Simulation summary

molybdenum disilicide [I4/mmm], brittle cleavage along a (001) sheet of C solutes occupying Si lattice sites, C11b structure, 2.44 C per nm² or 1 per 4 primitive cells of the plane, charge-neutral cell, cleaved between atomic planes 1.33 Å apart, Si-terminated on both sides; r2SCAN+rVV10 on r2SCAN geometries (remark: not checked against measurements); segregation energy per C atom from the bulk to the relaxed fracture surface (negative for an embrittler): -2.31 eV; relative change in relaxed work of separation with respect to the pure crystal: -16.5 %; Griffith work of fracture after relaxation (both fracture surfaces together): 4.57 J m-2
tantalum mononitride [P6̄m2], brittle cleavage along a (101̄0) sheet of C solutes occupying N lattice sites, WC-type lattice, C density 2.95 nm⁻² or 1 in 4 primitive plane cells, charge-neutral cell, cut between atomic layers 1.70 Å apart, exposing N on one side and Ta on the other; DFT (r2SCAN) (remark: not checked against measurements; r2SCAN probably overstates the clean faces' magnetism; the clean faces are a reconstruction, which may need heat to form); segregation energy per C atom from the bulk to the relaxed fracture surface (negative for an embrittler): 0.17 eV; relative change in relaxed work of separation with respect to the pure crystal: 2.0 %; Griffith work of fracture after relaxation (both fracture surfaces together): 4.25 J m-2